Simulation summary

GAM gives BaFeNiP2O8 (R3, #146) (remark: doubtful: it includes the strain energy of another functional's geometry) an energy of mixing from BaFe2P2O8 and BaNi2P2O8 in the R-3 structure of 9.287 meV/atom.